bare Ge(001)-2×1 surface, reaction C2H2(g) → C2H2* (addition to dangling bonds; one C atom bonds to each site) at the two atoms of one dimer (bare Ge and bare Ge), 2.56 nm² simulation cell by rev-vdW-DF2//r2SCAN+rVV10 (remark: r2SCAN+rVV10 missed its lab check on barriers) → activation barrier relative to the adsorbed state 0.22 eV, transition-state energy relative to the separated reactants -0.19 eV, reverse reaction barrier 1.45 eV
Si0.5Ge0.5(100)-(2×1), with one H on each dimer atom, etch step (*Ge)SiH3 → *GeH + SiH2(g) (SiH2 leaving; once the site has reacted with 2 H2), at the Si that starts bonded to H at 1.48, H at 1.48, H at 1.49 and Ge at 2.39 Å, whose 1.48 Å bond breaks, whose 2.39 Å bond breaks, 1.22 nm² cell by r2SCAN+rVV10 (remark: this method missed its lab check on barriers; a lower path may exist; may include the relief of strain in an etched pit; no saddle was found; one random arrangement of the alloy) → energy barrier 2.97 eV
pristine RuO2(110), reaction aniline → NHPh* + H* (by N-H scission), 1.18 nm² periodic slab model by RPBE//r2SCAN+rVV10 (remark: r2SCAN+rVV10 missed its lab check on barriers; its electronic state is in doubt; r2SCAN+rVV10's magnetism here may be an artefact) → activation energy from the adsorbed state 0.39 eV, transition-state energy relative to the separated reactants -0.23 eV
Si(001)-(2×1) with no spectator adsorbates around the reaction site, reaction PHC(CH3)3* → PH* + H* + CH2C(CH3)2(g) (β-hydride elimination; the group's β H atom goes to a surface Si atom that is three or more bonds from its site) at the two atoms of one dimer (Si-PHC(CH3)3 and Si-H), 2.36 nm² simulation cell by rev-vdW-DF2//r2SCAN+rVV10 (remark: not checked against measurements; the surface rearranged as it relaxed) → activation barrier 1.66 eV, reverse activation energy from the adsorbed products 1.31 eV
a-SiO2 (4.1 Si-CH3/nm²), etch step (*O)3Si(CH3) + H2O(g) → (*O)2Si(CH3)(OH) + *OH (H2O breaking the Si-O back bond), reaction site: Si, initial bonds to O: 1.62, 1.64 and 1.67 Å, to C: 1.85 Å, bond broken: 1.62 Å, cell area: 1.45 nm² by HSE06-D3(BJ)//r2SCAN+rVV10 with a ωB97M-V cluster correction (remark: r2SCAN+rVV10 missed its lab check on barriers; may include the release of crowding strain; one patch of a glass that a learned potential made; one site of one small amorphous model) → activation barrier relative to the adsorbed reactants 1.54 eV, transition-state energy relative to the separated reactants 1.20 eV, activation energy of the reverse reaction 0.86 eV
pristine TiN(100), reaction [C5H9O2]* + Ru(EtCp)2 → EtCp* + [C5H9O2]Ru(EtCp)* (Ru(EtCp)2 = bis(ethylcyclopentadienyl)ruthenium) at a full inhibitor layer of pivalic acid (bound by tBuCOOH → C5H9O2* + ½ H2; 3.9 per nm²), 1.78 nm² periodic slab model by r2SCAN+rVV10 (remark: not checked against measurements; from a constrained structure, not a true saddle; its electronic state is in doubt; the reference layer relaxed to a lower form) → activation energy from the adsorbed state 10.24 eV
β-Si3N4(0001) substrate with reactive-site densities of 6.0 NH2/nm² and 6.0 NH/nm², reaction N-H* + ZnEt2 → N-ZnEt* + C2H6 (first ligand exchange), 1.50 nm² simulation cell by r2SCAN+rVV10 (remark: this method missed its lab check on barriers) → activation barrier relative to the adsorbed state 1.28 eV, transition-state energy relative to the separated reactants 0.53 eV, reverse activation energy from the adsorbed products 1.78 eV, overall barrier height, largest energy difference between any state and a later, higher one, counting desorption 1.28 eV
bare Mo(110) surface, reaction Mo(C6H6)2 → C12H11Mo* + H* (by C-H scission) at a full inhibitor layer of (dimethylamino)trimethylsilane (bound by SiMe3(NMe2) → SiC5H14N* + ½ H2; 2.0 per nm²), 1.54 nm² periodic slab model by r2SCAN+rVV10 (remark: not checked against measurements; an unconfirmed saddle; the inhibitors move aside, over an unknown barrier) → activation energy from the adsorbed state 1.03 eV
pristine wurtzite ZnO(10-10), etch step CF4(g) → CF3 (on 1 O) + F (on 2 Zn) (CF4 breaking its C-F bond), lateral cell size: 1.34 nm² by RPBE//r2SCAN+rVV10 (remark: not checked against measurements) → activation barrier relative to the adsorbed reactants 2.31 eV, transition-state energy relative to the separated reactants 2.48 eV, activation energy of the reverse reaction 3.29 eV, overall activation energy (maximum energy increase from any state to any subsequent state) 2.48 eV
Ru(0001) whose terrace holds 1.0 F atoms per nm², etch step *RuF3 + *F → RuF4(g) (the Ru is an adatom, and takes F from the terrace), in-plane supercell area: 1.01 nm2 by rev-vdW-DF2//r2SCAN+rVV10 (remark: not checked against measurements; a higher saddle may lie on the way; a structure isn't fully relaxed) → activation barrier 0.65 eV, reverse activation energy from the adsorbed products 0.09 eV
MgF2(110), ligand transfer F* + Si(CH3)4 → CH3* + SiF(CH3)3, which hands CH3 to a top Mg atom (originally bonded to 5 F), 1.58 nm² cell by ωB97M-V//r2SCAN+rVV10 (remark: r2SCAN+rVV10 missed its lab check on barriers) → activation barrier relative to the adsorbed state 2.53 eV, transition-state energy relative to the separated reactants 1.62 eV, reverse activation energy from the adsorbed products 0.73 eV, maximum energy climb along the path through desorption, from any state to a later one 2.53 eV
otherwise clean GaN(10-10), with one In atom in the nearest like top site that isn't bonded to the site, reaction H* + H* → H2(g) (recombinative desorption) at two bonded surface atoms (Ga-H and N-H), 1.32 nm² simulation cell by RPBE//r2SCAN+rVV10 (remark: r2SCAN+rVV10 missed its lab check on barriers) → activation barrier 2.40 eV, reverse activation energy from the adsorbed products 0.79 eV
amorphous HfO2 with 6.7×10¹⁴ F atoms/cm², ligand transfer F* + Si(CH3)3(NMe2) → NMe2* + SiF(CH3)3, which hands NMe2 to a top Hf atom (originally bonded to 5 F and 1 O), in-plane supercell area: 1.19 nm2 by HSE06-D3(BJ)//r2SCAN+rVV10 (remark: r2SCAN+rVV10 missed its lab check on barriers; one patch of a glass that a learned potential made; the surface is metastable, as it has a lower form) → activation barrier relative to the adsorbed state 1.27 eV, transition-state energy relative to the separated reactants 0.12 eV, reverse activation energy from the adsorbed products 0.62 eV, maximum energy climb along the path through desorption, from any state to a later one 1.27 eV
Nb(110) whose terrace holds 0.8 Cl atoms per nm², etch step *NbO + *Cl → NbOCl(g) (the Nb is an adatom, and takes Cl from the terrace), in-plane supercell area: 1.23 nm2 by rev-vdW-DF2//r2SCAN+rVV10 (remark: not checked against measurements; its electronic state is in doubt; the saddle may be that of another motion) → activation barrier 0.39 eV, reverse barrier from an intermediate 0.27 eV
Pt(111) whose terrace holds 5.6 Cl atoms per nm², etch step *PtCl + *Cl → PtCl2(g) (the Pt is an adatom, and takes Cl from the terrace), in-plane supercell area: 1.07 nm2 by r2SCAN+rVV10 (remark: not checked against measurements; its electronic state is in doubt; the saddle may be that of another motion) → activation barrier 0.08 eV, reverse activation energy from the adsorbed products 0.21 eV
amorphous Ta2O5 with 4.7 OH per 100 Å² of surface, reaction Hf(NEtMe)4 → Hf(NEtMe)3* + NEtMe* (Hf(NEtMe)4 = tetrakis(ethylmethylamido)hafnium), 1.27 nm² periodic slab model by r2SCAN+rVV10 (remark: this method missed its lab check on barriers; crowded by its periodic images; one patch of a glass that a learned potential made; other bonds change too; the slab has a lower form) → activation energy from the adsorbed state 0.66 eV